DFT results

[optB88-vdW] ZrNb3Al2C2 (P3m1, trigonal): volume = 15.3 Å^3/atom
[HSEsol] Li4RaSb2 (R-3m, rhombohedral), (0001) in-plane biaxial strain of +1%: volume = 25.3 Å^3/atom
[rVV10] TaMnTe4 (P2/m, monoclinic): volume = 28.2 Å^3/atom
[r2SCAN+rVV10] Mg4NiZn3 (P4/mmm): volume = 16.2 Å^3/atom
[DFT-PBEsol] Cd2SeTe (P3m1) (remark: doubtful: two programs disagree under PBEsol): volume = 31.2 Å^3/atom
[DFT-HSE06] Cd2HgSe3 (Cc), -1.5% biaxial strain in the (001) plane: volume = 28.7 Å^3/atom
[PET-OMat-S (machine-learned potential)] BaZnCu (P-6m2): volume = 27.0 Å^3/atom
[DFT-HSE06] NaAgCd4Ga2Se8 (Pm, monoclinic): volume = 27.6 Å^3/atom